{"compound": "GaInS2", "space_group": "R3m", "system": "ultrathin sheet, number of layers: 2", "method": "r2SCAN+D4", "remark": "doubtful", "ionization energy [eV]": 6.60}
{"compound": "Al2BN3", "system": "sheet", "method": "DFT (PBEsol)", "ionization energy [eV]": 5.41}